DFT results

Hf3Co3Ga (#63), neutral cobalt monovacancy (9-fold site), 42-atom supercell, elemental reference states
functional: MACE-MPA-0 (machine-learned potential)
E_f: 1.89 eV